Compound & Symmetry & Case & Functional & r2SCAN work of adhesion to Pt(111) [J m⁻²] & W$_{ad}$/W$_{coh}$ with Pt(111) (r2SCAN) & Specific interfacial energy in contact with platinum (111) using the r2SCAN functional [J m⁻²] \\
\hline
Tl2SrO4 & Pnma & partner: Pt(111) & r2SCAN & 1.90 & 0.56 & 0.79 \\